Calculated properties

Calculations on C (R-3m) (started as R-3m (form 2)) with rev-vdW-DF2 yield a mass density of 2.248 g/cm3, an average nearest-neighbor distance ⟨dNN⟩ of 1.423 Å, a cell parameter a of 2.465 Å, a c lattice constant of 20.23 Å and a min. NN distance for C of 1.423 Å. Measurements on C (phase not stated) find a density of 2.26 g/cm³ (293 K).

Calculations on CdGe2ZnS4 (P4mm) (at 3 GPa) with rev-vdW-DF2 yield a mass density of 4.733 g/cm3, an average nearest-neighbor distance ⟨dNN⟩ of 2.509 Å and an average S-site bond length (4 nearest neighbors) of 2.527 Å.